Computed values

Calculations on loss of one H atom from adsorbed CH$_2$CHC to the surface, forming CHCHC* and H*, on Al-terminated Ni$_2$Al$_3$(10$\bar{1}$1) with harmonic transition-state theory on RPBE//rev-vdW-DF2 yield a lg(k$_{fwd}$/s⁻¹) at 200 °C of 3.0, a lg(k$_{fwd}$/s⁻¹) at 300 °C of 4.8, a lg(k$_{fwd}$/s⁻¹) at 400 °C of 6.1 and a log10 k$_b$ (s⁻¹ per site, unit coverages) at 300 °C of 3.8.